Computed values

* Mn2BiAs (P-6m2), (11-20) surface, 3.8 Å film: PBEsol average nearest-neighbor distance ⟨dNN⟩ 2.468 Å, film thickness (nucleus to nucleus) 2.995 Å, minimum nearest-neighbour distance 2.392 Å
* cinnabar-type HgTe, I incorporated on the Te sublattice (ITe), doped at 1 in 12, biaxially strained by +2.25% in the (0001) plane: r2SCAN (remark: doubtful) substitution energy E_sub 0.2 eV
* Bi3SbTe6 (Cm): r2SCAN+D3(BJ)-ATM computed VBM–CBM gap 0.4 eV
* VSnH(112̄0) surface (P6̄m2), 8.1-Å-thick slab: PBEsol film thickness (nucleus to nucleus) 6.741 Å, minimum nearest-neighbour distance 1.677 Å
* ordered SnSe₀.₅Te₀.₅ (C2/m): PET-OMat-S (machine-learned potential) volume 30 Å³/atom
* α′-Ag3In (Pm-3m), Cd substituting for Ag, 1 in 24: PBEsol mean density of states in a window of roughly ±0.4 eV centred on EF 0.302 states/eV per atom
* HgZnSeTe (P3m1): SevenNet-l3i5 (machine-learned potential) min. optical phonon freq. at Γ (imag. as negative) 28.96 1/cm
* MgZnO2 (P3m1): HSE06 computed max. energy gap near EF 3.246 eV, computed gap between the highest occupied and lowest unoccupied levels 3.246 eV; vs experimental value: Mg0.5Zn0.5O (alloy): band gap 4.5 eV (film)
* ordered LiTa₀.₅Nb₀.₅O₃ (R3), Ti incorporated on the Nb sublattice (TiNb), 1 of 4 replaced: PBEsol lattice parameter a 5.129 Å, c-axis length 13.77 Å, doped-site bond distance d_avg, averaged over the 6 nearest neighbours 1.970 Å, ΔV_atom/V_atom -0.484 %
* Ca₃Ag₃Sb₂As (P6̄2m): PET-OMAD-S+D3(BJ) (machine-learned potential) K0 67 GPa
* MgHgZnTe₃(100) surface (Imm2), 6.7-Å-thick slab: PBE ionization energy 5.1 eV
* ordered Zr₀.₅Ti₀.₅O₂(001) surface (P2₁2₁2), 11.4-Å-thick slab: PBE average nearest-neighbor distance ⟨dNN⟩ 1.947 Å, film thickness (nucleus to nucleus) 9.917 Å, minimum nearest-neighbour distance 1.887 Å
* Cd6S5Te (P3m1): PBE computed gap between the highest occupied and lowest unoccupied levels 0.000 eV
* ε-FeSi-type NiSi(001) surface, 8.9-Å-thick slab: LDA work function Φ 4.8 eV; vs experimental value: NiSi (Pnma): work function 4.7 eV
* KO4Cl, (001) film, about 7 Å thick, with S for the outermost O: RPBE ionization energy 6.0 eV
* rutile WO₂(100) surface (P4₂/mnm), 7.5-Å-thick slab: WC E_surf 1.9 J/m2
* ordered Sc₀.₈In₀.₂N(110) surface (I4/mmm), 4.5-Å-thick slab: r2SCAN ionization energy 3.8 eV
* LaLuY₂O₆(010) surface (Cm), 3.6-Å-thick slab: PBEsol electron affinity χ 1.9 eV
* Y₂O₃ (R3̄c): LDA (remark: doubtful: it includes the strain energy of another functional's geometry) ΔHf -4.0 eV atom⁻¹; vs experimental value: Y2O3 (cubic, Ia-3): formation enthalpy -455.4 kcal/mol (298 K)
* rhombohedral MoS₂: PBEsol electron effective mass m* 0.66 m_0; vs experimental value: MoS2 (P63/mmc): electron mass 0.85 m_e (approximate, electron-doped surface layer, density of order 1e13 cm-2, ARPES)
* rhombohedral Sb₂Se₃, two-dimensional crystal, 3 layers thick: PBE+D3(BJ) (remark: doubtful: the gap is so narrow that the bands may be crossed or inverted) computed VBM–CBM gap 0.1 eV; vs experimental value: bulk Sb2Se3 (Pnma): band gap 1.15 eV
* antifluorite Rb₂S (Fm3̄m): HSE06@PBE computed VBM–CBM gap 2.9 eV
* BaPbSn₂O₆ (Amm2), neutral O vacancy defect (VO) (2-fold site), 30-atom host supercell: revPBE+D3(BJ) computed max. energy gap near EF 0.381 eV, computed gap between the highest occupied and lowest unoccupied levels 0.000 eV
* ordered RuP₀.₅Sb₀.₅(100) surface (Pmn2₁), 4.7-Å-thick slab: PBEsol (remark: doubtful: it includes the strain energy of another functional's geometry) E_surf 1.5 J/m2